DFT results

When a neutral S vacancy (site 4 of 4) in ordered SnS1.25Te0.25Se0.5 [Cm] (24-atom cell, from the pure elements) is calculated with PET-OMAD-S (machine-learned potential), the E_form is 1.37 eV.
We ran DFT-r2SCAN on Ag2 Li2 O1 S1 [Immm] and found that its incompressibility is 51 GPa.
We ran PET-OMAD-S (machine-learned potential) on a Sn atom occupying an Al lattice site in Al1 As1 Ga2 Sb2 [P3m1] (1 in 4) and found that its substitution energy is 0.55 eV.
When an atomically thin sheet of ordered Al0.375Ga0.625Te0.5Se0.25S0.25 is calculated with DFT-PBEsol, the mixing energy relative to isostructural Ga4Te2SeS and Al4Te2SeS sheets is -6.217 meV atom⁻¹.
When the C3 Ge4 Si1 (11-20) surface [P3m1] (8.4 Å film) is calculated with PW91 (remark: doubtful: it includes the strain energy of another functional's geometry), the surface energy γ is 0.75 J m⁻².
When Hf1 N3 Zr2 [P-3m1] is calculated with PET-MAD-S 1.6 (machine-learned potential), the incompressibility is 212 GPa.
When a sheet of In2SeS [R3m] (4 layers) is calculated with PBE+D3(BJ) (remark: doubtful), the CBM depth below vacuum is 5.17 eV.
When ordered MgSn0.5Si0.5N2 [I-4] is calculated with DFT-HSE06, the calculated minimum direct band gap is 3.569 eV.
When the (001) surface of CrB [Cmcm] (8.7 Å film) is calculated with DFT-PBE (remark: doubtful), the surface energy γ is 3.98 J m⁻².
We ran RPBE on As3 Mo1 Ta1 W1 [Pm] and found that its density of states within about 0.4 eV of the Fermi energy is 0.461 states/eV per atom.
We ran WC on the (0001) surface of CoTiO3 [R-3] (4.6 Å film) and found that its net spin moment is 0.60 μB/atom.
We ran DFT-PBEsol on Be1 S3 Zn2 [P3m1] and found that its average volume per atom is 17.5 Å³/atom.
We ran DFT-PBEsol on the ordered Cd0.2Zn0.8Te (11-20) surface [R3m] (4.3 Å film) and found that its ionization potential (IP) is 5.38 eV.
When an atomically thin sheet of Hf1 Se4 Sn1 is calculated with DFT-PBEsol, the electron work function is 5.80 eV.
When a sheet of Ge2SSe [Pmc21] (1 layer) is calculated with rev-vdW-DF2, the mean NN distance is 2.468 angstrom, the distance between the outermost atomic planes is 2.504 angstrom, the unit cell dimension a is 3.831 angstrom and the lattice parameter b is 4.283 angstrom.
We ran PET-OMat-S (machine-learned potential) on a S atom occupying an As lattice site in As4 B1 Ga3 [P-43m] (1 in 16) and found that its substitution energy is 0.02 eV.
We ran PBEsol+D3(BJ) on a sheet of CuBr2 [C2/m] (4 layers) and found that its density of states within about 0.2 eV of the Fermi energy is 0.684 states/eV per atom.
When a neutral Pb vacancy in cubic antiperovskite Sr3PbO (40-atom cell, from the pure elements) is calculated with optB86b-vdW (remark: doubtful: it includes the strain energy of another functional's geometry), the E_form is 3.67 eV.
We ran r2SCAN+rVV10 on Se8 Ta1 W2 Zr1 [Pmm2] (remark: doubtful: it includes the strain energy of another functional's geometry) and found that its E_f is -0.81 eV/atom.
When the (110) surface of HfNF [F-43m] (16.3 Å film) is calculated with DFT-r2SCAN, the surface energy γ is 1.20 J m⁻².
When S substituting for N (site 4 of 4) in Si2GeN4 [P21/m] (1 in 16) is calculated with DFT-r2SCAN (remark: doubtful: it includes the strain energy of another functional's geometry), the substitution energy is 3.48 eV.
When a Cl atom occupying a Te lattice site in Hf1 S2 Te2 W1 [P-6m2] (1 in 8) is calculated with DFT-PBE, the density of states within about 0.4 eV of the Fermi energy is 0.383 states/eV per atom.
When Sr2WCrO6 [P4/mmm] is calculated with DFT (LDA), the net spin moment is 0.22 μB/atom.
We ran PET-OMat-S (machine-learned potential) on neutral interstitial Li in TiSi2-type RuAl2 (24-atom cell, Al-rich) and found that its E_form is 3.96 eV.